Calculated properties

GGA-PBEsol predicts that Rb2Mo3As3 (space group P-6m2) has a mean density of states in a window of roughly ±0.4 eV centred on EF of 0.540 states/eV per atom. HSE03 gives the neutral nitrogen vacancy (VN) (next to 2 N, 3 Ti and 3 Zr) in TiZr2HfN4 (space group P3m1) (32-atom simulation cell) a mean density of states in a window of roughly ±0.4 eV centred on EF of 0.294 states/eV per atom. r²SCAN gives a tin-for-germanium substitution (SnGe) in Sc5Ge2Te2 (space group Cmce) (1 in every 8 substituted) a mean density of states in a window of roughly ±0.4 eV centred on EF of 0.791 states/eV per atom. r2SCAN+D3(BJ)-ATM predicts that Mo2WTa (space group P4/mmm) has a mean density of states in a window of roughly ±0.4 eV centred on EF of 0.445 states/eV per atom. LDA gives Fe6CoPt (space group P4/mmm) a mean density of states in a window of roughly ±0.4 eV centred on EF of 0.811 states/eV per atom, a spin polarisation in the vicinity of the Fermi level of -41.98 % and a largest atomic spin magnetic moment of 2.727 μB. GGA-PBEsol gives Te substituting for S in CaAg2GaS4 (space group I-42m) (1 in 16) a mean density of states in a window of roughly ±0.4 eV centred on EF of 0.222 states/eV per atom. r²SCAN gives ordered Hf0.25Zr0.75Zn2 (space group P3m1) a mean density of states in a window of roughly ±0.4 eV centred on EF of 0.916 states/eV per atom. r2SCAN+D3(BJ) predicts that a germanium-for-bismuth substitution (GeBi) (site 2 of 2) in Bi3Se4 (space group R-3m) (1 in every 12 substituted) (remark: doubtful) has a mean density of states in a window of roughly ±0.4 eV centred on EF of 0.324 states/eV per atom.